DFT results

formula	space group	case	theory	remark	result
InGa6Sb7	R3m, No. 160	uniaxially strained by -1% along [11-20]	PET-OMAD-S (machine-learned potential)	-	volume per atom 29.2 A^3/atom
HgCdSe2	P3m1, No. 156	at 1 GPa	PBE	-	calculated VBM–CBM gap 0.00 eV
indium orthotantalate (InTaO4)	Cmc21, No. 36	-	PBE	doubtful	directional harmonic mean hole mass ⟨1/m_h*⟩⁻¹ 1.676 m_0
lanthanum oxyselenide (La2O2Se)	P-3m1, No. 164	under biaxial strain of -3% in the (0001) plane	PET-OMat-S (machine-learned potential)	-	min. optical phonon freq. at Γ (imag. as negative) 99.67 1/cm